Calculated properties

* bare TiN(100), C atom (bonded to 3 H and O; one of 3 alike) of intact adsorbed Si(nPr)(OMe)3, coverage 0.56 per nm²: PBEsol ΔSCF on r2SCAN+rVV10 geometries (remark: not checked against measurements; the hole is probably overscreened in this small cell) core-level C 1s binding-energy shift (relative to C bonded to 3 H and O in gaseous Si(nPr)(OMe)3, a mean over 3 such atoms, after adding the adsorbate-free surface's work function) -1.86 eV
* clean Rh(111) surface, C atom (bonded to H and 2 C, and to Rh of the surface; one of 4 alike) of intact adsorbed HfCp(NMe2)3, 1.01 nm⁻² coverage: r2SCAN ΔSCF on r2SCAN+rVV10 geometries (remark: not checked against measurements; partly dissociated, with a bond stretched by over 18%) core-level C 1s binding-energy shift (relative to C bonded to H, 2 C and Hf in gaseous HfCp(NMe2)3, after adding the adsorbate-free surface's work function) -0.76 eV, initial-state part of the C 1s shift (relative to C bonded to H, 2 C and Hf in gaseous HfCp(NMe2)3, after adding the adsorbate-free surface's work function) 1.90 eV, final-state (screening) part of the C 1s shift (relative to C bonded to H, 2 C and Hf in gaseous HfCp(NMe2)3, after adding the adsorbate-free surface's work function) -2.66 eV
* 4H-SiC, As–F defect pair (As_{Si}–F_{C}), 4H polytype, charge 0, on the Si site with 4 C at 1.89 to 1.90 Å and the C site with 4 Si at 1.89 Å, atom: C with 3 Si at 1.86 to 1.90 Å and 1 As at 2.00 Å, 2.0 Å from the defect: HSE06 ΔSCF on r2SCAN geometries (remark: such values missed their lab check) C 1s core-level shift relative to the same site in the perfect crystal 0.23 eV, C 1s XPS chemical shift vs. the mean of all carbon sites in the defect-free crystal 0.26 eV
* SiO2 layer on the 4H-SiC(1-100) surface, C atom (bonded to 3 Si at 1.79 to 1.81 Å; 2.8 Å from the defect's centre; 0.8 Å into the 4H-SiC from the interface) at C on Si's site (charge -1; spin moment 1 μB; 2.3 Å into the 4H-SiC from the interface) in a stack: HSE06 ΔSCF (remark: atoms' shifts narrowly missed their lab check; one small model of the interface; the mean of any spin-split line) EB(C 1s) − ⟨EB⟩(C 1s inside defect-free 4H-SiC) -2.25 eV
* α-cristobalite SiO2(101) with 4.9 single silanols per nm², C atom (in a molecule with no bond to the surface; bonded to 3 H and N; one of 4 alike) of intact adsorbed Hf(NEtMe)4, coverage 0.61 per nm²: PBEsol ΔSCF on r2SCAN+rVV10 geometries (remark: not checked against measurements; at best metastable, as a reacted form is lower) C 1s core-level shift (CLS) vs. C bonded to 3 H and N in gas-phase TEMAH, averaged over 4 such atoms 0.01 eV
* bare cubic TaN(100), distorted, C atom (bonded to 3 H and In) of intact adsorbed InMe3, coverage 0.65 per nm²: PBEsol ΔSCF on r2SCAN+rVV10 geometries (remark: not checked against measurements; the thin slab distorts; the surface is metastable, as it has a lower form; the slab is probably too thin, so it may be 0.4 eV off; at best metastable, as a reacted form is lower) work-function-corrected C 1s BE shift (adsorbate-free surface Φ added) relative to C coordinated to 3 H and one In in trimethylindium (TMI) vapor -1.62 eV
* bare a-Al2O3, C atom (bonded to 3 H and O) of intact adsorbed MeOH, 0.90 nm⁻² coverage: HSE06 ΔSCF on r2SCAN+rVV10 geometries (remark: not checked against measurements; one small patch, and a learned potential made the glass; at best metastable, as a reacted form is lower) C 1s CLS (reference: C bonded to 3 H and O in gas-phase MeOH) 1.16 eV
* clean (-111)-oriented monoclinic HfO2 surface, C atom (bonded to H and 2 C; one of 4 alike) of intact adsorbed MgCp2, 0.76 nm⁻² coverage: PBEsol ΔSCF on r2SCAN+rVV10 geometries (remark: not checked against measurements; partly dissociated, with a bond stretched by over 18%) C 1s BE shift from Cp2Mg vapor (reference atom: C bonded to H, 2 C and Mg) -0.84 eV
* clean Cu(111) surface, C atom (bonded to 3 H and C; one of 4 alike) of intact adsorbed Hf(NEtMe)4, 0.67 nm⁻² coverage: r2SCAN ΔSCF on r2SCAN+rVV10 geometries (remark: not checked against measurements; the hole is probably overscreened in this small cell; a charge-transfer final state, so the main line may lie higher) core-level C 1s binding-energy shift (relative to C bonded to 3 H and C in gaseous Hf(NEtMe)4, after adding the adsorbate-free surface's work function) 0.46 eV, final-state (screening) part of the C 1s shift (relative to C bonded to 3 H and C in gaseous Hf(NEtMe)4, after adding the adsorbate-free surface's work function) -0.88 eV
* bare Mo(110), C atom (bonded to O and 2 C, and to Mo of the surface; C-O 1.40 Å, C-C 1.46 to 1.51 Å, C-surface Mo 2.22 Å; one of 2 alike) of intact adsorbed Ru(acac)3, coverage 0.65 per nm²: r2SCAN ΔSCF on r2SCAN+rVV10 geometries (remark: not checked against measurements; partly dissociated, with a bond stretched by over 18%; at best metastable, as a reacted form is lower) C 1s BE shift from C with 4 bonded H neighbors in CH4 vapor (WF of the adsorbate-free surface added) -1.00 eV, initial-state C 1s binding energy shift (vs. C bound to 4 H in gaseous CH4, work function of the adsorbate-free surface added) 3.27 eV, final-state (FS) term of the C 1s CLS (ref. C bound to 4 H in CH4 gas, adsorbate-free surface WF added) -4.27 eV
* Si0.5Ge0.5(100)-(2×1), with one H on each dimer atom, C atom (in C2H2; bonded to H and C, and to Si of the surface) of reacted C2H2 (inserted into a surface Ge-Si bond), coverage 0.82 per nm²: HSE06 ΔSCF on r2SCAN+rVV10 geometries (remark: not checked against measurements; one random arrangement of the alloy; other products may be lower; less sure, as electrons probably drifted into a level that the hole pulls down) C 1s core-electron binding energy shift (ΔCEBE) from the C with bonded neighbours H and C in C2H2 vapour -2.95 eV
* bare diamond(100), with symmetric dimers (2×1), C atom (bonded to 2 O and C, and to C of the surface) of intact adsorbed acetic acid, 0.99 nm⁻² coverage: r2SCAN ΔSCF on r2SCAN+rVV10 geometries (remark: not checked against measurements; a lower magnetic state wasn't used; at best metastable, as a reacted form is lower) C 1s binding energy shift relative to C bonded to 2 O and C in gas-phase AcOH -2.24 eV, initial-state C 1s binding energy shift with respect to C bound to 2 O and another C in gaseous AcOH 0.31 eV, C 1s final-state shift vs. C with 2 O and one C as nearest neighbors in AcOH vapor -2.55 eV